Computed values

ScAuGe (space group F-43m), (110) surface, 8.9 Å film by PBE => average nearest-neighbour interatomic distance 2.684 Å, z_max − z_min of the slab's atomic positions 6.989 Å, separation of the closest pair of atoms 2.639 Å